compound  case  functional  remark  length of the shortest molybdenum–molybdenum bond [Å]  longest Mo-Mo bond distance [Å]  distance from surface Mo to the bonded I atom of the adsorbate [Å]
clean Mo(110) surface  surface Mo atom (bonded to 10 Mo, and to I of the adsorbate; 0.1 Å above the adsorbate-free surface's top heavy atom; one of 3 alike) beside intact adsorbed EtI, adsorbate coverage of 0.89 per nm²  r²SCAN+rVV10  at best metastable, as a reacted form is lower  2.67  3.16  2.82